DFT results

amorphous indium gallium oxide with an atomic In:Ga ratio of 1:2, O atom (bonded to 1 In and 2 Ga at 1.84 to 2.11 Å) (the higher in coupling of 2 such), defect-free, quenched sample 7; r2SCAN with semicore states (remark: such values missed their lab check; a learned potential made the glass); NQCC C_Q for ¹⁷O 4.05 MHz
amorphous indium gallium oxide with an atomic In:Ga ratio of 1:1, O atom (bonded to 2 In and 1 Ga; 2.71 Å from the defect) at an O vacancy holding one H (charge +1; as H on metal; the missing O was bonded to 3 In and 1 Ga; nearest metals In at 2.0 Å, In at 2.1 Å, Ga at 2.4 Å, In at 2.6 Å and In at 3.8 Å); LAK on r2SCAN geometries (remark: such values missed their lab check; a learned potential made the glass); NQCC C_Q for ¹⁷O 5.08 MHz
amorphous In-Ga-Zn oxide (In:Ga:Zn = 2:3:1), O atom (bonded to 3 Ga; 3.55 Å from the defect) at an O vacancy holding one H (charge -1; as H on metal; the missing O was bonded to 1 In, 1 Ga and 1 Zn; nearest metals In at 1.8 Å, Zn at 2.1 Å, Ga at 2.3 Å, In at 3.2 Å and In at 3.3 Å); LAK on r2SCAN geometries (remark: such values missed their lab check; a learned potential made the glass; it may ionize in a larger cell; metals trap two of the electrons, and in HSE06 such forms are almost never as stable as charge +1; includes a lasting rearrangement of the glass); NQCC C_Q for ¹⁷O 5.43 MHz
amorphous indium gallium zinc oxide with an atomic ratio of In:Ga:Zn = 1:4:1, O atom (bonded to 3 Ga; 2.43 Å from the defect) at an O vacancy holding one H (charge -1; as H on metal; the missing O was bonded to 3 Ga; nearest metals Ga at 1.6 Å, Ga at 1.7 Å, Ga at 2.1 Å, Ga at 3.4 Å and Ga at 3.5 Å); LAK on r2SCAN geometries (remark: such values missed their lab check; a learned potential made the glass; metals trap two of the electrons, and in HSE06 such forms are almost never as stable as charge +1); NQCC C_Q for ¹⁷O 5.56 MHz
amorphous In-Ga oxide (In:Ga = 2:1), O atom (bonded to 2 In and 1 Ga; to 2 In and 2 Ga without the defect; 2.80 Å from the defect) at an O vacancy (charge +2; the missing O was bonded to 3 Ga; nearest metals Ga at 2.2 Å, Ga at 2.5 Å, Ga at 2.6 Å, Ga at 2.8 Å and Ga at 3.1 Å); LAK on r2SCAN geometries (remark: such values missed their lab check; a learned potential made the glass; the structure isn't a minimum in HSE06); NQCC C_Q for ¹⁷O 3.57 MHz
amorphous In-Zn oxide (In:Zn = 2:1), O atom (bonded to 3 In and 1 Zn; 3.39 Å from the defect) at interstitial H (charge -1; as H on metal; nearest metals Zn at 1.7 Å, In at 1.9 Å, In at 2.7 Å, In at 3.1 Å and In at 3.2 Å); LAK on r2SCAN geometries (remark: such values missed their lab check; a learned potential made the glass; usually not the lowest form at this charge; the sign means little, as η is near 1); NQCC C_Q for ¹⁷O -1.92 MHz
amorphous gallium zinc oxide with an atomic Ga:Zn ratio of 1:1, O atom (bonded to 2 Ga and 2 Zn; 2.51 Å from the defect) at interstitial H (charge -1; as H on metal; nearest metals Ga at 1.6 Å, Zn at 2.2 Å, Ga at 2.5 Å, Zn at 2.9 Å and Zn at 3.0 Å); r²SCAN (remark: such values missed their lab check; a learned potential made the glass; usually not the lowest form at this charge); NQCC C_Q for ¹⁷O -2.48 MHz; EFG asymmetry parameter η 0.83
amorphous Ga-Zn oxide (Ga:Zn = 2:1), O atom (neighbours Ga at 1.90 Å (which has 4 O), Ga at 1.90 Å (4 O), Ga at 2.01 Å (5 O), Zn at 2.22 Å (5 O); 2.72 Å from the defect) at an O vacancy (charge +2; the missing O was bonded to 2 Ga and 1 Zn; nearest metals Zn at 2.4 Å, Ga at 2.5 Å, Ga at 2.8 Å, Ga at 2.9 Å and Zn at 3.3 Å); r²SCAN (remark: such values missed their lab check; a learned potential made the glass); NQCC C_Q for ¹⁷O 4.49 MHz; EFG asymmetry parameter η 0.37
amorphous In-Zn oxide (In:Zn = 1:2), O atom (bonded to 2 In and 2 Zn; 2.71 Å from the defect) at an O vacancy with one H 4.2 Å away (charge -1; as H on metal; the missing O was bonded to 2 In and 2 Zn; the metals nearest to the vacant site are In at 1.6 Å, Zn at 2.0 Å, Zn at 2.5 Å, In at 3.1 Å and Zn at 3.3 Å); LAK on r2SCAN geometries (remark: such values missed their lab check; a learned potential made the glass; it may ionize in a larger cell; metals trap two of the electrons, and in HSE06 such forms are almost never as stable as charge +1); NQCC C_Q for ¹⁷O -0.95 MHz
Ga$_2$O$_3$ in the amorphous state, O atom (neighbours Ga at 1.83 Å (which has 4 O), Ga at 1.89 Å (4 O), Ga at 1.98 Å (5 O); 2.41 Å from the defect) at interstitial H (charge -1; as H on metal; nearest metals Ga at 1.6 Å, Ga at 1.8 Å, Ga at 3.3 Å, Ga at 3.3 Å and Ga at 3.4 Å); HSE06 on r2SCAN geometries (remark: such values missed their lab check; a learned potential made the glass; usually not the lowest form at this charge); NQCC C_Q for ¹⁷O 5.03 MHz; EFG asymmetry parameter η 0.57
amorphous indium gallium zinc oxide with an atomic ratio of In:Ga:Zn = 3:2:1, O atom (bonded to 3 In and 1 Zn; 3.10 Å from the defect) at interstitial H (charge -1; as H on metal; nearest metals In at 1.8 Å, Zn at 2.1 Å, Ga at 2.7 Å, Zn at 3.1 Å and Ga at 3.5 Å); HSE06 on r2SCAN geometries (remark: such values missed their lab check; a learned potential made the glass; usually not the lowest form at this charge); NQCC C_Q for ¹⁷O 2.62 MHz
amorphous indium zinc oxide with an atomic In:Zn ratio of 1:5, O atom (bonded to 4 Zn; 3.06 Å from the defect) (the lower in coupling of 2 such) at an O vacancy holding one H (charge -1; as H on metal; the missing O was bonded to 2 In and 2 Zn; nearest metals Zn at 1.8 Å, Zn at 2.0 Å, In at 2.3 Å, In at 2.7 Å and Zn at 3.4 Å); r²SCAN (remark: such values missed their lab check; a learned potential made the glass; it may ionize in a larger cell; metals trap two of the electrons, and in HSE06 such forms are almost never as stable as charge +1); NQCC C_Q for ¹⁷O -2.11 MHz; EFG asymmetry parameter η 0.69
amorphous indium gallium zinc oxide with an atomic ratio of In:Ga:Zn = 10:1:1, O atom (bonded to 3 In and 1 Ga at 1.90 to 2.29 Å), defect-free, quenched sample 5; r2SCAN with semicore states (remark: such values missed their lab check; a learned potential made the glass); NQCC C_Q for ¹⁷O -1.62 MHz
amorphous gallium zinc oxide with an atomic Ga:Zn ratio of 1:5, O atom (bonded to 1 Ga and 3 Zn; 3.21 Å from the defect) at an O vacancy with one H 2.6 Å away (charge -1; as H on metal; the missing O was bonded to 1 Ga and 2 Zn; the metals nearest to the vacant site are Zn at 1.4 Å, Zn at 1.5 Å, Zn at 1.8 Å, Ga at 2.5 Å and Zn at 2.9 Å); HSE06 on r2SCAN geometries (remark: such values missed their lab check; a learned potential made the glass; it may ionize in a larger cell; metals trap two of the electrons, and in HSE06 such forms are almost never as stable as charge +1); NQCC C_Q for ¹⁷O -4.24 MHz
amorphous In-Ga-Zn oxide (In:Ga:Zn = 1:3:2), O atom (bonded to 2 Ga and 1 Zn at 1.85 to 1.92 Å), defect-free, quenched sample 8; LAK on r2SCAN geometries (remark: such values missed their lab check; a learned potential made the glass); NQCC C_Q for ¹⁷O 5.28 MHz
amorphous In-Ga-Zn oxide (In:Ga:Zn = 1:3:6), O atom (bonded to 1 In and 2 Ga; 3.55 Å from the defect) at an O vacancy holding one H (charge +1; as H on metal; the missing O was bonded to 1 Ga and 3 Zn; nearest metals Zn at 1.8 Å, Zn at 1.8 Å, Zn at 2.7 Å, Zn at 2.9 Å and Ga at 2.9 Å); r²SCAN (remark: such values missed their lab check; a learned potential made the glass; includes a lasting rearrangement of the glass); NQCC C_Q for ¹⁷O 5.39 MHz; EFG asymmetry parameter η 0.34